Computed values

(010) TaNbAsP surface in Imm2, 5.1 Å film / GGA-PBE / ⟨dNN⟩: 2.520 Å / extent of the slab's atomic coordinates along the surface normal: 3.416 Å / shortest interatomic contact: 2.463 Å